First-principles data

compound & space group & functional & largest atomic moment [μB] & magnetisation [T] & lead of parallel spins over the best other order [meV per magnetic atom] \\
\hline
Y2MnV2Si3O12 & I41/acd & r²SCAN+U & 4.42 & 0.00 & -9.9 \\